With r²SCAN, we obtain for MgMoB4 (Immm) a B–B nearest-neighbor distance of 1.71 angstrom, a closest Mg–B contact distance of 2.39 angstrom and a closest Mo–B contact distance of 2.41 angstrom.

With r²SCAN+U, we obtain for IrNiCsF6 (#74) a ΔHf of -2.21 eV per atom.